First-principles data

We ran mBEEF on InAl₃P₃As (P3m1) and found that its theoretical smallest direct gap is 2.200 eV.
When RuBi4Br2 (I4/m) is calculated with rev-vdW-DF2, the volume is 31.3 Å³/atom.
When Fe4Pt5Ni (P4/mmm) (at 6 GPa) is calculated with optPBE-vdW, the magnetic moment is 1.37 μB/atom.
When Cs₂La₂TeSe₃ (P3m1) (+3% biaxial strain parallel to (11-20)) is calculated with PBE0, the theoretical smallest direct gap is 3.373 eV.